Calculated properties

When the reaction Cl* + H* → HCl(g) (recombinative desorption) with one atom from each of two neighbouring top atoms that aren't dimerised (GeH-Cl and GeH-H) on otherwise H-covered Si(001)-2×1, with its top two layers of Ge (2.36 nm² cell) is calculated with r2SCAN+rVV10, the change in zero-point energy on reaction to the separated products is -0.06 eV.

We ran r2SCAN+rVV10 on the etch step (*Si)2(*SiH)SiCl + HCl(g) → (*Si)2SiCl2 + *SiH2 (HCl breaking the Si-Si dimer bond) on Si(100)-(2×1), with one H on each dimer atom (1.18 nm² cell) and found that its ZPE(product) − ZPE(separated reactants) is 0.08 eV.

We ran r2SCAN+rVV10 on the etch step (*O)2SiF2 + HCl(g) + H2O(g) → (*O)SiClF2 + *OH + H2O(g) (HCl breaking the Si-O back bond, with H2O as the proton's relay) on SiO2(0001) (α-quartz, 9.7 geminal SiOH/nm²) (A_cell = 1.44 nm²) and found that its ZPE contribution to the overall reaction energy (reactants and products both separated) is 0.13 eV.